Calculated properties

Compound & Symmetry & Case & Functional & Remark & Result \\
\hline
aqueous conversion of [Ga(C6H5O7)(OH)(H2O)2]⁻ (octahedral, singlet, ligand bound by 1 alcohol O and 2 carboxyl O, protonated at carboxyl O) to [Ga(C6H5O7)(OH)(H2O)]⁻ (trigonal bipyramidal, singlet, ligand bound by 1 alcohol O and 2 carboxyl O, protonated at carboxyl O) & - & balanced by liquid water; ligand, in any protonation state: citrate & r2SCAN-D4/SMD//B3LYP-D4 with no outer waters & not checked against measurements & ΔG°(25 °C) 3.5 kJ mol⁻¹ \\
clean (111) facet of Cu & - & reaction C4H9S* + H2 → BuSH + H* at a full inhibitor layer of butanethiol (bound by BuSH → C4H9S* + ½ H2; 6.1 per nm²), 1.48 nm² periodic slab model & r2SCAN+rVV10 & this method missed its lab check on layers' densities and losses & energy of the adsorbed products relative to the separated reactants 0.73 eV; ΔE, separated reactants → separated products 1.69 eV; reaction energy from the separated reactants to the separated products, with the surface annealed 1.40 eV; E$_{des}$ of the gaseous product 0.97 eV \\
gaseous In(OMe) & - & name: methoxoindium & CCSD(T)//ωB97X-D3(BJ) & not checked against measurements; more diffuse functions might bind the anion more & electron affinity (adiabatic) 0.14 eV; anion vertical electron detachment energy (VEDE) 0.19 eV \\
bare Ru(0001) & - & C atom (bonded to 3 H and Si; C-Si 1.89 Å) of intact adsorbed SiHMe3, coverage 0.99 per nm² & r2SCAN on r2SCAN+rVV10 geometries & at best metastable, as a reacted form is lower & ground-state partial charge on C from Bader analysis -0.75 e; Bader atomic charge q(C) in the core-hole final state, hole charge counted -1.47 e; change in adsorbate Bader electron population from the ground state to the core-hole state (overestimates electron transfer) 0.37 \\
H-passivated Si(001)-2×1 & - & band of the bend of SiH bonded to three Si (4 modes per cell) at the reacting site before the step BH3(g) + H* → BH2* + H2(g) (at a surface Si atom), slab model with a cell area of 2.4 nm² & r2SCAN+rVV10 & - & intensity-weighted mean harmonic frequency 628 cm^-1; harmonic frequency with H replaced by D 463 cm^-1 \\
molybdenum dioxydibromide & Cc, #9 & - & rev-vdW-DF2 & has imaginary modes & minimum Br-Mo distance 2.471 Å; minimum Br-O distance 3.009 Å; minimum Mo-O distance 1.738 Å; nearest-neighbor O-O distance 2.708 Å \\
an O vacancy near the interface of amorphous Al2O3 on amorphous InGa3Zn2O8 & - & 0.3 Å into the amorphous InGa3Zn2O8 from interface 1, total charge 0, reaction: the O vacancy + H2 → 2 H on its cations & r²SCAN & one path at one site in one model; not checked against measurements & initial-state energy relative to the isolated neutral site and gas-phase H$_{2}$ 0.38 eV; transition-state energy relative to the isolated neutral site and gas-phase H$_{2}$ 1.77 eV \\
amorphous In2O3 & - & O atom (neighbours In at 2.04 Å (which has 5 O), In at 2.14 Å (5 O), In at 2.18 Å (5 O), In at 2.19 Å (6 O); 3.24 Å from the defect) at an O vacancy holding one H (charge +1; as H on metal; the missing O was bonded to 3 In; nearest metals In at 2.0 Å, In at 2.2 Å, In at 2.5 Å, In at 3.2 Å and In at 3.7 Å) & r2SCAN ΔSCF & not checked against measurements; a learned potential made the glass; without the cell's charged background, about 0.2 eV higher per unit of positive charge & O 1s core-level shift (CLS) from the mean O binding energy in the pristine film 0.43 eV \\
a shorted capacitor of polar (Pca21) Hf0.5Zr0.5O2 (001) between Ta-ended TaN(111) electrodes & - & 4 cation planes thick, ordered alloy, rock-salt TaN strained to fit the film, abrupt single-domain model, polarization counted from cubic fluorite, at the interface that the polarization points toward & r2SCAN+rVV10 & not checked against measurements; an electrode reconstructed & areal number density of film Hf to electrode Ta contacts 15.1 per nm²; minimum Hf(film)–Ta(electrode) interatomic distance d$_{min}$ 2.89 Å; average length of interfacial contacts between Hf atoms of the film and Ta atoms of the electrode 3.33 Å \\
NH$_{2}$/NH-terminated amorphous Si$_{3}$N$_{4}$ (4.3 NH$_{2}$/nm², 4.3 NH/nm²) & - & reaction N-H* + HfCl4 → N-HfCl3* + HCl at a full inhibitor layer of butyltrihydroxysilane (bound by Si(nBu)(OH)3 + NH2* → SiC4H11O3* + NH3; 3.4 per nm²), 1.16 nm² periodic slab model & rev-vdW-DF2//r2SCAN+rVV10 & not checked against measurements; its edge-sharing tetrahedra may be unusually reactive; one patch of a glass that a learned potential made; the slab has a lower form & energy of the adsorbed products relative to the separated reactants 1.19 eV \\
a-InGaZnO$_{4}$ model prepared by cooling at 3 K/ps & - & O atom (neighbours Ga at 1.95 Å (which has 5 O), Zn at 2.04 Å (4 O), In at 2.25 Å (5 O), In at 2.42 Å (6 O); 2.68 Å from the defect) at an O vacancy (charge +1; the missing O was bonded to 3 In and 1 Zn; nearest metals In at 2.1 Å, Zn at 2.2 Å, In at 2.6 Å, In at 3.1 Å and In at 3.3 Å) & r²SCAN & a learned potential made the glass; it may ionize in a larger cell; this form is never the stable one in HSE06 & s-like net spin within the atom's PAW radius 0.009 electrons; p-projected spin density integrated over the atomic PAW sphere 0.028 electrons \\
wurtzite gallium mononitride & - & V$_{Ga}$ defect, charge -2, spin 1/2, about Cs symmetry, nucleus: Ga with 4 N at 1.92 to 1.95 Å, 1.93 Å from the atom with the most spin & PBEsol on HSE06 geometries & - & e²qQ/h for ⁶⁹Ga -14.2 MHz; local spin population from Voronoi analysis 0.000 electrons \\